Simulation summary

Task: estimate the B3LYP-D4/C-PCM result for the intermediate in the aqueous cleavage of the Al-Sb bond of AlCl2(H2O)-SbH2 (a cluster model of AlSb) by OH⁻ (3 further explicit waters, etchant at 1 mol/L, hydrolysis; at this point: with the bond broken and no new group other than water on the metal).
Answer: Al(central)–Sb(leaving) bond length 4.621 Å